{"compound": "tetragonal CaPt5As", "space_group": "P4/mmm, No. 123", "method": "r²SCAN", "magnetic moment [Bohr magnetons per atom]": 0.00}
{"compound": "tetragonal Ag2BeSiS4", "space_group": "I-4, No. 82", "system": "neutral Si vacancy, Si-rich limit", "method": "r²SCAN", "formation enthalpy [eV]": 4.93}
{"compound": "tetragonal Hf5CoSb2", "space_group": "I4/mcm, No. 140", "method": "r²SCAN", "G-modulus [GPa]": 57, "Young's modulus E [GPa]": 148}
{"compound": "monoclinic TlGe3SbTe5 (001)", "space_group": "Cm, No. 8", "method": "r2SCAN+rVV10", "surface formation energy [J/m2]": 0.30}